Calculated properties

Compound & Symmetry & System & Functional & Substitution energy [eV] \\
\hline
Pb2AlZr5 & C2/c, No. 15 & Ge_{Al} defect, sublattice concentration 1/4 & DFT-HSE06 & -1.05 \\